DFT results

free-standing HfO₂ slab (parent phase: monoclinic P21/c, orientation: (010), cation layers: 6), pristine surfaces, 2D lattice optimized, areas of the initial as-cut cell by r²SCAN+rVV10 (remark: not checked against measurements; the k-mesh can miss a band edge) → electron affinity (from the bulk band edge, mean of both faces) 3.69 eV
unsupported 6-cation-layer ZrO₂ (112) slab cleaved from the tetragonal P42/nmc phase, clean slab with symmetry constraints, indexed to a 3.6 × 3.6 × 5.2 Å bulk cell by r²SCAN+rVV10 (remark: not checked against measurements; keeps its phase only while its symmetry is held; the k-mesh can miss a band edge) → electron affinity (from the bulk band edge, mean of both faces) 1.72 eV
a free-standing (001) film of 6 cation layers cut from polar orthorhombic (Pca21) Hf0.5Zr0.5O2, polar axis c, Hf and Zr in alternate planes, 1×2 cell, with 1 × (F⁻ added on the positive face and O replaced by F on the negative face) per 53 Å² cell by one-shot HSE06 on r²SCAN+rVV10 orbitals and geometries (remark: not checked against measurements; the k-mesh can miss a band edge) → electron affinity (from the bulk band edge, polarization's positive face) 3.01 eV, electron affinity (from the bulk band edge, polarization's negative face) 3.10 eV